Simulation summary

When Zr8W [I4/mmm] is calculated with HSE12, the electronic DOS in a window of about ±0.2 eV centered on the Fermi energy is 1.176 states/eV per atom.
When In3Al2P3Sb2 [Imm2] (-1% uniaxial strain along [100]) is calculated with MACE-MPA-0 (machine-learned potential), the cell volume per atom is 27.4 Å³/atom.
When BiLuSr2O6 [C2/m] is calculated with MACE-MPA-0 (machine-learned potential) (remark: without LO-TO splitting), the highest phonon wavenumber at q = 0 (without LO–TO splitting) is 665 1/cm.
We ran evGW0@PBEsol on C5H5ClIN [P2_1/m] (uniaxial [001] strain of -1.5%) and found that its calculated band gap is 4.83 eV.
We ran SevenNet-l3i5 (machine-learned potential) on CrCdInBr6 [P312] and found that its ΔEf is -0.90 eV/atom.
We ran rigid-ion Morse (force field) on AlCr2ScO6 [R3] (uniaxial [0001] strain of -0.8%) and found that its cell volume per atom is 9.9 Å³/atom.
When Ga2Ti2Fe [P4/mbm] ((001) in-plane biaxial strain of -1.5%) is calculated with PBEsol+DMFT, the maximum long-time d-shell magnetic moment in the paramagnetic phase is 0.882 μ_B, the largest instantaneous d-shell moment m_inst is 1.983 μ_B and the quasiparticle mass renormalisation is 1.875.
We ran SevenNet-0 (machine-learned potential) on Mg2IrO4 [P2/m] (remark: without LO-TO splitting) and found that its highest phonon wavenumber at q = 0 (without LO–TO splitting) is 616 1/cm.
We ran HSE06 on Ni2PdLu3 [P4/mmm] ((100) in-plane biaxial strain of +2%) and found that its electronic DOS in a window of about ±0.2 eV centered on the Fermi energy is 0.501 states/eV per atom, its strain energy is 9.186 meV/atom and its average of the two in-plane principal stresses (tension taken as positive) is 4.022 GPa.
When IrY6Se12 [R-3] is calculated with MACE-MPA-0 (machine-learned potential), the cell volume per atom is 26.5 Å³/atom.
When C10H10Cl2CdN6O2 [P-1] (at p = 1 GPa) is calculated with r2SCAN+D3(BJ), the cell volume per atom is 10.1 Å³/atom.
We ran WC on Rb2InGaAs2O [Cm] (at 2 GPa) and found that its conduction-band effective mass is 0.15 m_e.